Computed values

[MACE-MPA-0+D3(BJ) (machine-learned potential)] In3GaSe2S2 in P3m1, (0001)-plane biaxial strain: +3%: cell volume per atom = 28.5 Å^3/atom
[PBE] Zn2SnGeO6 in R3, (0001)-plane biaxial strain: -1.5%: calculated band gap = 1.27 eV
[rev-vdW-DF2] O3-NaScO2 in R-3m, +4.5% biaxial strain in the (0001) plane, other dimensions held: calculated band gap = 3.98 eV
[r2SCAN] InSn3 in Fm-3m, uniaxial [111] strain of +1.6%, laterally clamped: average nearest-neighbor distance = 3.288 Å, minimum first-shell distance around Sn = 3.286 Å, longest Sn–neighbour distance in the first coordination sphere = 3.346 Å
[PET-MAD-S 1.6 (machine-learned potential)] Li2Zn3Te4 in P-43m, (111)-plane biaxial strain: +1.6%: strain energy = 2.963 meV per atom, direction-averaged in-plane stress σ_ip (positive for tension) = 1.098 GPa
[PBE] Cs4IrPtF12 in P-3m1: c44 = 4.94 GPa, maximum atom-resolved spin moment = 0.495 μ_B
[r2SCAN] SnSb2Te4, sheet, -0.8% biaxial strain in its plane: ionization potential (IP) = 4.91 eV
[PBEsol] BiSbCl6, sheet: E_form = -0.97 eV per atom
[PBE+D3(BJ)] Nb3VSe4Te4 in P3m1, (10-10)-plane biaxial strain: +3%: cell volume per atom = 23.2 Å^3/atom
[LDA] InAlSe3 in R32: E_form = -0.64 eV per atom
[PBEsol] ordered Sn0.75Ge0.25Te in R3m, -2.4% uniaxial strain parallel to [11-20]: unit cell dimension a = 8.768 Å, cell parameter along the c axis = 11.01 Å, calculated density = 6.482 g/cm³, average nearest-neighbor distance = 2.944 Å, minimum first-shell distance around Ge = 2.847 Å, longest Ge–neighbour distance in the first coordination sphere = 2.869 Å
[r2SCAN] InSe in I4/mcm: E_form = -0.56 eV per atom [measured: InSe (phase not stated): formation enthalpy = -0.6115 eV/atom (298.15 K)]